Calculated properties

We ran transition-state theory on rev-vdW-DF2//r2SCAN+rVV10 on the reaction O-H* + Hf(OiPr)4 → O-Hf(OiPr)3* + iPrOH (Hf(OiPr)4 = tetraisopropoxohafnium) on O-terminated TiN(111) with 1 ML O on the sites of the next N layer and H on 1/3 of the O atoms (at a gas pressure of 10 Pa, in a 1.62 nm² simulation cell) (remark: not checked against measurements) and found that its Arrhenius activation energy for desorption of the gaseous product at 250 °C is 1.17 eV and its log10(k_des/s⁻¹) of the gaseous product at 250 °C is 7.8.
We ran HSE06-D3(BJ)//r2SCAN+rVV10 on tricarbonyl(trimethylenemethane)ruthenium adsorbed on a full inhibitor layer of butanethiol (bound by BuSH + OH* → C4H9S* + H2O; 3.3 per nm²), less one molecule per cell, on a-HfO2 with a surface OH coverage of 6.7 per nm² (supercell area of 1.19 nm²) (remark: not checked against measurements; one patch of a glass that a learned potential made) and found that its energy of molecular adsorption, with negative values meaning bound is -0.73 eV.